DFT (LDA) gives ordered PbSe0.25S0.25Te0.5 (P4/mmm, no. 123) a formation enthalpy of -0.40 eV atom⁻¹.
spline MEAM (force field) gives ω-Ti (-0.5% uniaxial strain along [11-20]) an energy difference ΔE with respect to the unstrained lattice of 0.156 meV atom⁻¹ and a uniaxial stress (tension positive) of -0.577 GPa.
DFT (LDA) predicts that InAlO3 (R32, no. 155) (+1.5% uniaxial strain along [1-100]) (remark: doubtful) has a hole effective mass (harmonic mean over directions) of 1.628 mₑ.
DFT-r2SCAN gives TiO2 (P4_2/mnm, no. 136) (on the lattice of GeO2) a calculated minimum direct energy gap of 2.322 eV. As measured, unstrained TiO2 (rutile, P42/mnm) has a smallest direct gap of 3.2 eV.